{"compound": "GaP (gallium phosphide)", "space_group": "F-43m", "system": "O solute atom at an P lattice site, coherent TB on (111),, a rotation twin, charge +1", "method": "HSE06 on r2SCAN geometries (VASP)", "remark": "not checked against measurements; uncertain by about 0.005 eV from the potential step across the fault", "dopant segregation energy at the site closest to the fault plane, taken from the side of the polar fault with the lower dopant energy, negative values meaning segregation is favored [eV]": -0.041}
{"compound": "the reaction CH3CH(CH3)OH* → CH3CH(CH3)O* + H* on Mo(110) precovered with 1.7 PhEt per nm²", "system": "1.75 nm² cell, PhEt: ethylbenzene", "method": "harmonic transition-state theory on rev-vdW-DF2", "remark": "this method missed its lab check on clean surfaces' barriers; the search may have missed a lower arrangement of the layer; any barrier to entering the layer is left out; may be too fast, as any rise to the separated fragments isn't counted", "log10 of the reactive sticking coefficient at 300 °C, neglecting site blocking by the layer": 0.0}
{"compound": "amorphous In-Ga-Zn-O (In:Ga:Zn = 2:1:2)", "system": "In atom (bonded to 6 O; 3.24 Å from the defect) at interstitial H (charge -1; as H on metal; nearest metals Zn at 1.7 Å, Zn at 1.8 Å, In at 3.0 Å, Ga at 3.0 Å and In at 3.2 Å)", "method": "LAK on r2SCAN geometries", "remark": "such values missed their lab check, which had only other elements; a learned potential made the glass; usually not the lowest form at this charge", "quadrupole coupling constant C_Q of ¹¹⁵In [MHz]": -193}
{"compound": "entrance-channel complex of the gas-phase Ga(NH2)F2 + NH3 → Ga(NH2)2F + HF protolysis", "system": "singlet", "method": "PBE0-D3(BJ)//ωB97X-D3(BJ)", "remark": "not checked against measurements", "298 K enthalpy referenced to the isolated reactants [kJ/mol]": -119.6}
{"compound": "[TeO(H3SiO4)2(OH)3]⁻ in aqueous solution", "system": "octahedral, singlet, ligand bound by 2 O, protonated at O ×6; ligand, in any protonation state: silicate", "method": "B3LYP-D4/C-PCM with no outer waters", "highest normal-mode frequency (harmonic) [cm-1]": 3817}
{"compound": "amorphous Ga-Zn oxide (Ga:Zn = 1:5)", "system": "O atom (bonded to 1 Ga and 3 Zn; 3.65 Å from the defect) at an O vacancy (charge 0; the missing O was bonded to 4 Zn; nearest metals Zn at 1.6 Å, Zn at 1.7 Å, Zn at 1.9 Å, Zn at 2.4 Å and Zn at 3.1 Å)", "method": "LAK on r2SCAN geometries", "remark": "such values missed their lab check; a learned potential made the glass", "C_Q (e²qQ/h) of ¹⁷O [MHz]": 2.49}
{"compound": "C", "space_group": "Fd-3m", "system": "Al on C's site next to Sn on C's site, charge 0, spin 1/2, about Cs symmetry, nucleus: Sn with 6 C at 1.95 to 2.42 Å and 1 Al at 2.32 Å, part of the defect, 2.13 Å from the atom with the most spin", "method": "DFT-HSE06", "site spin magnetisation (Voronoi-cell integration) [electrons]": 0.020, "Ns↑ − Ns↓ in the atom's PAW sphere [electrons]": 0.007, "PAW-sphere p spin population of the atom [electrons]": 0.010, "d-projected spin magnetization within the atom's PAW sphere [electrons]": 0.016, "f-orbital spin population in the atom's PAW sphere [electrons]": 0.005}
{"compound": "hydroxylated monoclinic HfO2(001), with 7.6 bridging OH per nm²", "system": "C atom (bonded to 3 H and N; one of 6 alike) of intact adsorbed HfCp(NMe2)3, coverage 0.95 per nm²", "method": "HSE06 ΔSCF on r2SCAN+rVV10 geometries", "remark": "not checked against measurements; partly dissociated, with a bond stretched by over 18%; at best metastable, as a reacted form is lower", "carbon 1s binding energy relative to that of C bonded to 3 H and one N in cyclopentadienyl tris(dimethylamino)hafnium vapour [eV]": -0.55}